Calculations on beta-cobalt with GW (G0W0@PBEsol) yield a calculated E_gap of 0.00 eV. In the lab, it shows a band gap of 0 eV (A1, metallic, no gap).
With r2SCAN meta-GGA, we obtain for SrCaMgAl7 (P-4m2) (at 6 GPa) a calculated E_gap of 0.00 eV.